[r2SCAN + SOC] zircon-type YAsO4 (I41/amd, No. 141), electron carriers: (S²σ/τ)_max at T = 900 K subject to abs(S) ≥ 100 μV/K = 14 ×10¹⁰ W/(m K² s)
[r2SCAN + SOC] α-Sr2V2O7 (P-1), holes (remark: The holes are so heavy that they may hop rather than move in bands, which the calculation assumes): Seebeck coefficient S at T = 300 K and doping concentration 1e+18 cm⁻³ = 761 μV K⁻¹, Seebeck coefficient S at T = 300 K and doping concentration 1e+19 cm⁻³ = 562 μV K⁻¹, Seebeck coefficient S at T = 300 K and doping concentration 1e+20 cm⁻³ = 365 μV K⁻¹, Seebeck coefficient S at T = 300 K and doping concentration 1e+21 cm⁻³ = 177 μV K⁻¹
[HSE06] NaGeTaO5 (C2/c): electronic part of the relative permittivity (εel) = 3.48, refractive index = 1.87, Δn = 0.128, normal-incidence reflectivity from ε∞ = 0.091, electronic polarizability = 11.1 Å³ per formula unit
[r2SCAN + SOC] BaSr5Te6 (C2/m): intrinsic electron or hole concentration at 900 K = 9.6e+14 cm^-3
[r2SCAN + SOC] lithium yttrium molybdenum oxide (LiYMo2O8) (P-1, No. 2), electron carriers (remark: The electrons are so heavy that they may hop rather than move in bands, which the calculation assumes): Seebeck coefficient S at T = 300 K and doping concentration 1e+18 cm⁻³ = -779 μV K⁻¹, Seebeck coefficient S at T = 300 K and doping concentration 1e+19 cm⁻³ = -581 μV K⁻¹, Seebeck coefficient S at T = 300 K and doping concentration 1e+20 cm⁻³ = -382 μV K⁻¹, Seebeck coefficient S at T = 300 K and doping concentration 1e+21 cm⁻³ = -182 μV K⁻¹
[r²SCAN] YZnAsO (P4/nmm), at 600 K: median vg of heat-carrying phonons along the κ_max direction = 2.1 km s⁻¹, median lifetime of phonons carrying heat along the best-conducting direction = 2.1 ps
[r2SCAN+U] strontium iron molybdenum oxide (Sr3Fe2MoO9) (C2/m, No. 12) (remark: without LO-TO splitting): highest Γ-point phonon frequency = 824 cm-1
[r²SCAN] sodium platinum carbide (Na2PtC2) (P-3m1, No. 164): highest infrared-active longitudinal optical mode frequency = 568 cm-1